First-principles data

## low-cristobalite SiO2 (101) facet carrying trimethylsilyloxy groups at 2.4/nm² and OH at 2.4/nm², C atom (in a molecule with no bond to the surface; bonded to 3 H and C; 1.4 Å below the adsorbate-free surface's top heavy atom) of intact adsorbed acetylacetone (enol), coverage 0.61 per nm²
HSE06 ΔSCF on r²SCAN+rVV10 geometries results
remark: its lab check passed, but had no case like this; one of several forms of this termination; at best metastable, as a reacted form is lower
C 1s core ionization energy (relative to the vacuum level of the surface with no adsorbate, calibrated using one experimental peak): 289.76 eV